{"formula": "Sc4Pt3Ge", "sg": "Pmm2", "xc": "TM", "remark": "doubtful: the cell isn't fully relaxed", "cell volume per atom [Å³/atom]": 18}
{"formula": "TiTa2W4", "sg": "C2/m", "xc": "r2SCAN meta-GGA", "a-axis lattice constant [Å]": 10.12, "lattice parameter b [Å]": 3.203, "c lattice constant [Å]": 7.203, "density ρ [g cm⁻³]": 16.42, "average distance from each atom to its closest neighbor [Å]": 2.755, "lattice angle β of the conventional cell [deg]": 97.54}
{"formula": "Heusler MnCu2In", "case": "(110) face, 6.5 Å thick", "xc": "PBEsol+DMFT", "maximum dynamically screened moment of a d shell in the paramagnetic state [μ_B]": 3.825, "highest instantaneous on-site magnetic moment of the d electrons [μ_B]": 3.903}
{"formula": "chalcopyrite copper indium sulfide", "case": "bismuth-for-indium substitution, site fraction 1/8", "xc": "DFT-LDA", "calculated energy gap between occupied and unoccupied states [eV]": 0.185}
{"formula": "tetragonal iron indium selenide", "sg": "No. 121", "case": "silver-for-iron substitution, site fraction 1/5", "xc": "HSE06 hybrid DFT", "net spin magnetic moment per cell [μ_B]": 15.03, "maximum site-projected spin moment [μ_B]": 3.530}
{"formula": "monoclinic In3Se2S2", "sg": "No. 12", "case": "(110) face, 3.7 Å thick", "xc": "HSE06 hybrid DFT", "E_vac − EF [eV]": 5.4}
{"formula": "InAlPSb", "sg": "P21/m", "case": "neutral Al vacancy, 32-atom cell", "xc": "HSEsol", "N(E) within ~0.4 eV of EF [states/eV per atom]": 0.275}
{"formula": "triclinic In2GaAl3As6 (indium gallium aluminum arsenide)", "sg": "No. 1", "case": "thallium-for-gallium substitution, site fraction 1/4", "xc": "r²SCAN+SOC", "remark": "doubtful: it includes the strain energy of another functional's geometry", "ΔE_sub [eV]": 1.0}
{"formula": "Ti2Ir2Co2ZnIn", "sg": "P-4m2", "case": "Ge substituting for In, 1 in 4", "xc": "PBEsol+DMFT", "maximum dynamically screened moment of a d shell in the paramagnetic state [μ_B]": 0.562, "highest instantaneous on-site magnetic moment of the d electrons [μ_B]": 1.568}
{"formula": "tetragonal BaSrCa2Te8 (barium strontium calcium telluride)", "sg": "No. 89", "xc": "MS0", "cell volume per atom [Å³/atom]": 35}
{"formula": "monoclinic Sr3Ga2GeSi", "sg": "No. 5", "case": "antimony-for-germanium substitution, site fraction 1/5", "xc": "r²SCAN+D3(BJ)", "remark": "doubtful: it includes the strain energy of another functional's geometry", "ΔE_sub [eV]": -0.4}
{"formula": "In5GaAs6", "sg": "P3m1", "case": "N substituting for As (site 6 of 6), 1 in 18", "xc": "MS1", "remark": "doubtful: it includes the strain energy of another functional's geometry", "ΔE_sub [eV]": 1.5}
{"formula": "cubic Sr2TiCrO6 (strontium titanium chromium oxide)", "sg": "No. 225", "case": "neutral titanium-site vacancy, supercell of 40 atoms", "xc": "HSE06 hybrid DFT", "N(E) within ~0.4 eV of EF [states/eV per atom]": 0.007, "net spin magnetic moment per cell [μ_B]": 4, "maximum site-projected spin moment [μ_B]": 1.136}
{"formula": "tetragonal intermetallic Nb4Sn3", "sg": "No. 139", "xc": "DFT (PBEsol)", "lowest optical phonon frequency at Γ (imaginary shown as negative) [cm⁻¹]": 74.54}
{"formula": "Ba2SrV2O8", "sg": "R-3m", "xc": "HSE06 hybrid DFT", "mixing enthalpy with respect to R-3m Ba3V2O8 and R-3m Sr3V2O8 [meV/atom]": 13.20}
{"formula": "rhombohedral SnHgSe2 (tin mercury selenide)", "sg": "No. 160", "xc": "SevenNet-l3i5+D3(BJ) (machine-learned potential)", "cell volume per atom [Å³/atom]": 30}
{"formula": "orthorhombic GdPd2SiGe", "sg": "No. 63", "xc": "BEEF-vdW", "remark": "doubtful: it includes the strain energy of another functional's geometry", "mixing enthalpy with respect to I4/mmm GdPd2Si2 and I4/mmm GdPd2Ge2 [meV/atom]": -0.677}
{"formula": "Sr2AgCu3P4", "sg": "C222", "case": "Ni substituting for Cu (5-fold site), 1 in 9", "xc": "DFT (PBEsol)", "ΔE_sub [eV]": -0.8}
{"formula": "tetragonal intermetallic Co3Ga2Al", "sg": "No. 123", "case": "(110) face, 8.0 Å thick", "xc": "r²SCAN+rVV10", "N(E) within ~0.2 eV of EF [states/eV per atom]": 0.643}
{"formula": "tetragonal Sr2SnSb2 (strontium tin antimonide)", "sg": "No. 127", "xc": "HSEsol+SOC", "calculated band-gap energy [eV]": 0.0}
{"formula": "η-Ti3N2", "case": "carbon-for-nitrogen substitution, site fraction 1/14", "xc": "HSE06 hybrid DFT", "remark": "doubtful: it includes the strain energy of another functional's geometry", "ΔE_sub [eV]": 1.6}
{"formula": "orthorhombic ZnIn5As5Sb", "sg": "No. 42", "case": "dopants on mutually distant sites", "xc": "HSE06 hybrid DFT", "calculated largest spacing between adjacent energy levels near the Fermi level [eV]": 0.310, "calculated energy gap between occupied and unoccupied states [eV]": 0.000}
{"formula": "orthorhombic intermetallic LaRh2Zn5", "sg": "No. 71", "xc": "r2SCAN meta-GGA", "a-axis lattice constant [Å]": 4.011, "lattice parameter b [Å]": 7.482, "c lattice constant [Å]": 9.276}
{"formula": "orthorhombic molybdenum diphosphide", "sg": "No. 36", "case": "aluminum-for-molybdenum substitution, site fraction 1/12", "xc": "r²SCAN+rVV10", "ΔE_sub [eV]": 2.7}